tetragonal Al$_{3}$Cu$_{2}$Ga (P$\bar{4}$m2) | HSE06 | bulk modulus: 95 GPa